Calculated properties

Q: What does PET-OMat-S (machine-learned potential) give for AgAlCoCu (#119) (+1% (001) biaxial strain)?
A: The strain energy is 1.356 meV per atom and the average in-plane stress (σxx + σyy)/2 (tensile > 0) is 1.613 GPa.

Q: What does rigid-ion Morse (force field) give for Ba2O6SnTi (#123) (-1% (001) biaxial strain)?
A: The strain energy is 2.213 meV per atom and the average in-plane stress (σxx + σyy)/2 (tensile > 0) is -2.678 GPa.

Task: estimate the EAM (force field) result for Al5CuW2 (#123) (-0.8% (110) biaxial strain).
Answer: strain energy 1.355 meV per atom and average in-plane stress (σxx + σyy)/2 (tensile > 0) -1.689 GPa

Q: What does MACE-MPA-0+D3(BJ) (machine-learned potential) give for AsB2Sb (#115) (+2% (001) biaxial strain)?
A: The strain energy is 6.396 meV per atom and the average in-plane stress (σxx + σyy)/2 (tensile > 0) is 3.163 GPa.